Calculated properties

HSEsol predicts that KNaLiVS$_{4}$ (I$\bar{4}$, No. 82) (on the lattice of KNaLiVSe4) has a calculated electronic band gap of 2.34 eV.
DFT (PBEsol) gives Mg$_{3}$Zn$_{4}$S$_{7}$ (R3m, No. 160) a lowest zone-center optical phonon frequency (negative if imaginary) of 30.62 1/cm, an average high-frequency dielectric constant of 5.212, a n$_{∞}$ (orientational average) of 2.283 and a birefringence (n$_{e}$ − n$_{o}$) of -0.044.
r2SCAN meta-GGA gives Mg$_{2}$Hg$_{3}$SeTe$_{4}$ (R3m, No. 160) a formation energy of -0.54 eV atom⁻¹.
PBEsol+D3(BJ) predicts that BaPb$_{2}$Br$_{5}$Cl (Cm, No. 8) (remark: doubtful) has a hole effective mass (harmonic mean over directions) of 3.278 m0.